{"formula": "gaseous InEtCl2⁺", "case": "doublet, cation of: dichloro(ethyl)indium", "xc": "ωB97X-D3(BJ)", "central atom–ligand distance d(In–C) [Å]": 2.420, "central atom–ligand distance d(In–Cl) [Å]": 2.235, "C-In-Cl bond angle (min.) [degrees]": 104, "largest C–In–Cl bond angle [degrees]": 105, "Cl-In-Cl bond angle [degrees]": 152}